Calculated properties

Crystal & Space group & System & Theory & Remark & Result \\
\hline
Au3Ag2In & P-6m2 & - & DFT-HSE06 & - & theoretical band gap Eg 0.00 eV \\
SrCaPt & F-43m & neutral Ca vacancy, 48-atom cell, from the pure elements & DFT-PBEsol & doubtful & ΔEf 0.92 eV \\
CoPt3Al4 & R3 & - & DFT (LDA) & doubtful: it includes the strain energy of another functional's geometry & mixing energy relative to PtAl and CoAl in the P213 structure 27.58 meV per atom \\
BaSO4 & Pnma & (100) surface, 8.8 Å film & DFT (LDA) & doubtful: it includes the strain energy of another functional's geometry & surface energy σ 0.70 J/m^2 \\
(010) InBiTe surface & Pnma & 4.4 Å slab & DFT-r2SCAN & - & average nearest-neighbour interatomic distance 2.809 angstrom; film thickness t from the outermost nuclear positions 2.780 angstrom; minimum atomic pair distance r_min 2.782 angstrom \\
Zr6AuGa & Pm-3 & - & DFT-HSE06 & - & electronic density of states near the Fermi level (within about 0.4 eV) 0.688 states/eV per atom \\
EuFe4Al8 & I4/mmm & neutral interstitial oxygen (O_i), 26-atom host supercell & DFT-PBEsol & - & electronic density of states near the Fermi level (within about 0.4 eV) 0.956 states/eV per atom; DOS spin polarization near EF 18.50 %; net magnetic moment of the simulation cell (spin only) 23.55 μB; highest spin moment of any atom 6.514 μB \\
FePt2Pd2Ni3 & P2/m & - & HISS & - & cell volume per atom 13.8 Å³ per atom \\
LaPt4Ni & P6/mmm & - & DFT-PBEsol & - & elastic constant C33 339.9 GPa; elastic constant C44 81.97 GPa; Voigt-Reuss-Hill Poisson ratio ν_VRH 0.315; polycrystalline longitudinal elastic wave velocity vl 4.455 km/s; shear sound speed (polycrystalline) 2.314 km/s; θD^el 297.7 K \\
UFe8Al4 & C2/m & - & OFR2 & doubtful & electronic density of states near the Fermi level (within about 0.4 eV) 0.949 states/eV per atom; DOS spin polarization near EF -21.22 %; highest spin moment of any atom 2.064 μB \\
(110) ordered Zr0.2Ti0.8Fe surface & P4/mmm & 8.4 Å slab & DFT-HSE06 & doubtful: it includes the strain energy of another functional's geometry & surface energy σ 3.09 J/m^2 \\
2H-tungsten disulphide & P63/mmc & germanium substitutional on sulfur (GeS), 1 out of 16 & MACE-MPA-0 (machine-learned potential) & doubtful: it includes the strain energy of another functional's geometry & ΔE_sub 2.75 eV \\